formula & space group & case & functional & result \\
\hline
alpha-zirconium & - & +3.38% [0001]/[1$\bar{1}$00] shear strain & DFT (PBEsol) & lowest optical phonon at the zone centre (negative if imaginary) 64.34 cm⁻¹ \\
tetragonal WSiC$_2$ & P$\bar{4}$m2, tetragonal & - & r2SCAN meta-GGA & density of states within about 0.2 eV of the Fermi level 0.661 states/eV per atom; mean Fermi velocity 4.155 10⁵ m/s \\
tetragonal CoPd$_3$Ni$_2$Si$_3$ & I$\bar{4}$m2, tetragonal & pressurized to 12 GPa & AM05 & calculated band gap 0.00 eV \\
tetragonal Au$_4$VO$_4$ & I$\bar{4}$2m, tetragonal & - & DFT (PBEsol) & density 11.20 g/cm³; mean distance to the nearest neighbour 1.957 Å; lattice constant a 8.151 Å; lattice constant c 4.028 Å; mean distance from the Au site to its 3 nearest neighbours 2.404 Å \\